{"formula": "Sb atom dissolved interstitially in amorphous Si3N4", "case": "for q = +3, averaged over cells with only the lowest-energy site of each counted", "xc": "DFT (r2SCAN)", "remark": "this method missed its lab check; a learned potential made the glass; the guest binds to a flaw of the glass in some cells", "distance from Sb to its nearest atom [Å]": 2.09}
{"formula": "interstitial Sb atom in organosilicate glass (SiCOH) with a single methyl group per Si", "case": "for q = +1, averaged over cells with only the lowest-energy site of each counted", "xc": "DFT (r2SCAN)", "remark": "this method missed its lab check; the glass is a bond-switching model", "distance from Sb to its nearest atom [Å]": 1.72}